Task: estimate the LDA result for a tungsten atom occupying an iron lattice site in ε-iron monosilicide (sublattice concentration 1/16) (remark: doubtful: it includes the strain energy of another functional's geometry).
Answer: substitution energy 1.83 eV

Q: What does r²SCAN give for a (001) slab of Cd$_{3}$O$_{2}$Cl$_{2}$ (No. 14) (film 11.9 angstroms in thickness)?
A: The mean distance to the nearest neighbour is 2.271 Å, the distance between the film's outermost nuclei is 11.68 Å and the shortest distance between two atoms is 2.045 Å.

Task: estimate the r²SCAN result for Ta$_{2}$WAu (No. 40).
Answer: density 18.03 g/cm³, mean distance to the nearest neighbour 2.641 Å, lattice constant a 5.166 Å, lattice constant b 7.279 Å, lattice constant c 7.276 Å and mean distance from W to its 14 nearest neighbours 2.989 Å

Q: What does WC give for a (111) slab of pyrite-type rhodium dioxide (film 8.3 angstroms in thickness)?
A: The density of states within about 0.2 eV of the Fermi level is 0.793 states/eV per atom.

Q: What does r2SCAN+D3(BJ)-ATM give for a neutral vacancy on the niobium sublattice in potassium hexachloroniobate(IV) (No. 128) (36 atoms per supercell, pure elements as reference) (remark: doubtful: it includes the strain energy of another functional's geometry)?
A: The defect formation energy is 5.65 eV.

Task: estimate the r²SCAN result for a (10$\bar{1}$0) slab of MgIr$_{2}$ (No. 194) (film 8.9 angstroms in thickness).
Answer: surface energy 1.95 J/m²

Task: estimate the HSE06 result for TiTa$_{4}$NbGe$_{3}$ (No. 146) (remark: doubtful: the cell and its end members may not have kept one structure).
Answer: energy of mixing from TiNb5Ge3 and TiTa5Ge3 in the R3 structure 3.211 meV/atom

Task: estimate the HSE06 result for a (100) slab of MgLaPt (No. 129) (film 8.4 angstroms in thickness).
Answer: density of states within about 0.2 eV of the Fermi level 0.462 states/eV per atom

Task: estimate the LDA result for Sc2Zr2Se5S (Pm).
Answer: calculated band gap 0.00 eV

Task: estimate the r2SCAN+SOC result for a bismuth atom occupying a tin lattice site in ordered Sn$_{0.125}$Si$_{0.375}$Ge$_{0.5}$ (No. 42) (sublattice concentration 1/4).
Answer: substitution energy 1.24 eV

Q: What does HSEsol give for a (110) slab of CrMnIrSi (No. 216) (film 4.1 angstroms in thickness)?
A: The work function is 4.37 eV.

Task: estimate the BLYP+U result for NdIrP (I41md).
Answer: calculated band gap 0.00 eV